First-principles data

Crystal  Symmetry  Case  Method  V/N [Å³/atom]
Mg2LiGaS4  I-42m  -  r²SCAN+rVV10+SOC  21
CaReF6  R-3  +1% equibiaxial strain in (11-20)  PET-OMat-S (machine-learned potential)  19
Cu2PbGe3As6  P1  -  HSE06  23
Pb4CdSe2Te3  R3m  -  LDA  29
Mg2PtAl  P63/mmc  -  LDA  17
BaTiV2O8  P-3m1  -  PET-OMat-S (machine-learned potential)  16
Ga2AsN  Cm  -  PET-OMAD-S (machine-learned potential)  16
HfZrPtS6  P3m1  +1.5% biaxial strain in the (0001) plane  HSE06+D3(BJ)  20
Ru5Ni  P-6m2  ε_[1-100] = +2.4%, uniaxial  r²SCAN+rVV10  13
Ti2Mo  I4/mmm  -  PET-OMat-S (machine-learned potential)  17
NbW2Mo9  Immm  -0.75% equibiaxial strain in (010)  HSE06  16
SrPdZn2In  Imm2  -  MACE-MPA-0 (machine-learned potential)  22
Mg5S3SeTe  Imm2  -  revPBE0+SOC  26
MgAlGaSnAs4  I-4  under 2 GPa pressure  N12  24
Ru2Ge  Immm  -  PET-MAD-S 1.6 (machine-learned potential)  14
Sr2MgCu  P4mm  -  PET-OMAD-S (machine-learned potential)  30